According to r2SCAN, TiCu$_3$Au$_4$ (space group Pmma, No. 51) has a nearest neighbours (Cu–Au) of 2.68 Å and a nearest neighbours (Ti–Au) of 2.74 Å.

At the r2SCAN level, BiCuMo$_2$O$_8$ (space group P1, No. 1) shows a nearest neighbours (Mo–O) of 1.76 Å, a nearest neighbours (Cu–O) of 1.84 Å and a nearest neighbours (Bi–O) of 2.31 Å.

According to r2SCAN, ZrTaPd$_4$ (space group Cmmm, No. 65) has a nearest neighbours (Pd–Pd) of 2.74 Å, a nearest neighbours (Ta–Pd) of 2.76 Å and a nearest neighbours (Zr–Pd) of 2.77 Å.

At the r2SCAN+U level, K$_3$Ce(PO$_4$)$_2$ (space group P2$_1$/m, No. 11) shows a nearest neighbours (P–O) of 1.52 Å, a nearest neighbours (Ce–O) of 2.37 Å and a nearest neighbours (K–O) of 2.67 Å.

At the r2SCAN level, Ra2CaC6O6N6 (space group R-3) shows a nearest neighbours (C–O) of 1.29 Å, a nearest neighbours (C–N) of 1.35 Å, a nearest neighbours (Ca–O) of 2.35 Å and a nearest neighbours (Ra–N) of 2.94 Å.

According to r2SCAN, YNb$_4$N$_6$ (space group Cmcm, No. 63) has a nearest neighbours (Nb–N) of 1.99 Å and a nearest neighbours (Y–N) of 2.37 Å.

At the r2SCAN level, CuTiS2 (space group R3m) shows a nearest neighbours (Cu–S) of 2.19 Å and a nearest neighbours (Ti–S) of 2.45 Å.

According to r2SCAN, Ba$_4$RhAg$_2$ (space group C2/m, No. 12) has a nearest neighbours (Ag–Ag) of 2.88 Å and a nearest neighbours (Ba–Rh) of 3.01 Å.

At the r2SCAN+rVV10 level, CsKUS$_3$ (space group C2/c, No. 15) shows a nearest neighbours (U–S) of 2.53 Å, a nearest neighbours (K–S) of 3.05 Å and a nearest neighbours (Cs–S) of 3.67 Å.

According to r2SCAN+rVV10, Na2LaBiTe4 (space group P2/m) has a nearest neighbours (Bi–Te) of 3.16 Å, a nearest neighbours (La–Te) of 3.21 Å and a nearest neighbours (Na–Te) of 3.21 Å.

At the r2SCAN level, Ir3InB (space group R-3m) shows a nearest neighbours (Ir–B) of 2.14 Å and a nearest neighbours (Ir–In) of 2.80 Å.

According to r2SCAN, Pt5Cu4Al (space group P4/mmm) has a nearest neighbours (Pt–Cu) of 2.57 Å and a nearest neighbours (Pt–Al) of 2.59 Å.

According to r2SCAN, FeCo$_2$Ni (space group Cmme, No. 67) has a nearest neighbours (Co–Co) of 2.47 Å and a nearest neighbours (Fe–Ni) of 2.47 Å.

At the r2SCAN level, Hf$_4$NiGe (space group I422, No. 97) shows a nearest neighbours (Ni–Ge) of 2.66 Å and a nearest neighbours (Hf–Ni) of 2.77 Å.

According to r2SCAN, ThCoGa$_4$ (space group Cmcm, No. 63) has a nearest neighbours (Co–Ga) of 2.31 Å, a nearest neighbours (Ga–Ga) of 2.54 Å and a nearest neighbours (Th–Ga) of 3.02 Å.

At the r2SCAN level, BiPd$_6$O$_8$ (space group Fm$\bar{3}$m, No. 225) shows a nearest neighbours (Pd–O) of 2.01 Å and a nearest neighbours (Bi–O) of 2.39 Å.

At the r2SCAN+rVV10 level, LaYTe$_3$ (space group Pnma, No. 62) shows a nearest neighbours (Y–Te) of 3.10 Å and a nearest neighbours (La–Te) of 3.19 Å.

At the r2SCAN level, SrMg2AuGa (space group I4mm) shows a nearest neighbours (Au–Ga) of 2.60 Å, a nearest neighbours (Mg–Au) of 2.78 Å and a nearest neighbours (Sr–Ga) of 3.40 Å.

At the r2SCAN level, RbNa$_2$SbF$_6$ (space group R3, No. 146) shows a nearest neighbours (Sb–F) of 2.05 Å, a nearest neighbours (Na–F) of 2.21 Å and a nearest neighbours (Rb–F) of 2.70 Å.

At the r2SCAN+U level, K$_3$Co(NO$_2$)$_6$ (space group Fm$\bar{3}$, No. 202) shows a nearest neighbours (N–O) of 1.24 Å, a nearest neighbours (Co–N) of 1.94 Å and a nearest neighbours (K–O) of 2.87 Å.

According to r2SCAN, Nb$_4$NiP (space group P4/mcc, No. 124) has a nearest neighbours (Ni–Ni) of 2.48 Å, a nearest neighbours (P–P) of 2.48 Å and a nearest neighbours (Nb–P) of 2.61 Å.

According to r2SCAN, La$_3$TiAl$_8$ (space group R3m, No. 160) has a nearest neighbours (Al–Al) of 2.76 Å, a nearest neighbours (La–Al) of 3.22 Å and a nearest neighbours (Ti–Al) of 3.23 Å.

At the r2SCAN level, Ba$_6$MgCu$_2$ (space group Immm, No. 71) shows a nearest neighbours (Cu–Cu) of 2.46 Å, a nearest neighbours (Ba–Cu) of 3.33 Å and a nearest neighbours (Ba–Mg) of 3.63 Å.

At the r2SCAN level, Rb2PO3F (space group Pnma) shows a nearest neighbours (P–O) of 1.51 Å, a nearest neighbours (P–F) of 1.65 Å, a nearest neighbours (Rb–O) of 2.83 Å and a nearest neighbours (Rb–F) of 2.87 Å.

At the r2SCAN level, RhPt6Ga (space group Fmmm) shows a nearest neighbours (Pt–Pt) of 2.73 Å and a nearest neighbours (Rh–Ga) of 2.74 Å.

At the r2SCAN+U level, Sr2FeWO6 (space group P-1) shows a nearest neighbours (W–O) of 1.91 Å, a nearest neighbours (Fe–O) of 2.07 Å and a nearest neighbours (Sr–O) of 2.53 Å.

According to r2SCAN, ZnIn5Ga (space group C2/c) has a nearest neighbours (Zn–Ga) of 2.67 Å, a nearest neighbours (Zn–In) of 2.80 Å and a nearest neighbours (In–Ga) of 3.02 Å.

According to r2SCAN, Cs$_2$BaPbF$_6$ (space group Fm$\bar{3}$m, No. 225) has a nearest neighbours (Pb–F) of 2.42 Å, a nearest neighbours (Ba–F) of 2.53 Å and a nearest neighbours (Cs–F) of 3.50 Å.

According to r2SCAN+rVV10, AgRh$_2$Te$_4$ (space group Fd$\bar{3}$m, No. 227) has a nearest neighbours (Rh–Te) of 2.65 Å and a nearest neighbours (Ag–Te) of 2.72 Å.

According to r2SCAN, Ag$_2$AuZn$_6$ (space group C2/c, No. 15) has a nearest neighbours (Zn–Zn) of 2.61 Å, a nearest neighbours (Au–Zn) of 2.65 Å and a nearest neighbours (Ag–Zn) of 2.70 Å.

At the r2SCAN level, Sr$_2$NiCuN (space group P4/mmm, No. 123) shows a nearest neighbours (Ni–N) of 1.79 Å, a nearest neighbours (Sr–N) of 2.67 Å and a nearest neighbours (Sr–Cu) of 3.21 Å.

At the r2SCAN level, Pd$_2$ZnIn (space group Fm$\bar{3}$m, No. 225) shows a nearest neighbours (Pd–In) of 2.73 Å and a nearest neighbours (Pd–Zn) of 2.73 Å.